Calculated properties

Q: What does a mean-field microkinetic model on r²SCAN+rVV10//rev-vdW-DF2 (worse than guessing on published processes) give for thermal ALD of Rh on Rh(211) from [RhCl(CO)2]2, then O3, then H2 (doses: 10 Pa for 2 s then 100 Pa for 10 s then 100 Pa for 10 s, with 5 s purges) (remark: this model missed its lab check; every site acts as a step edge in the model; the model has no sink for the precursor's carbon, so any that stays limits growth; the slab's lower magnetic state isn't used; unlimited, CVD-like growth from an endless supply of gas)?
A: The net growth per cycle (GPC) of Rh at 300 °C is 16 atoms/nm² and the net growth per cycle (GPC) of Rh at 400 °C is 370 atoms/nm².